Simulation summary

Formula, Case, Method, Remark, Solution energy (taking up bixbyite Y2O3 and H2O and giving off monoclinic HfO2) [eV per Y]
isolated slab with 6 metal-atom layers built from bulk ferroelectric Pca21 HfO2 in the (001) orientation, "polar axis c, 1×2 cell, with 2 × (OH⁻ added on the positive face and H⁺ added on the negative face), doped with 1 Y for Hf and 1 interstitial H per 52 Å² cell, dopants in the outermost cation layer at the polarization's negative face", r2SCAN on r2SCAN+rVV10 geometries, not checked against measurements, -1.701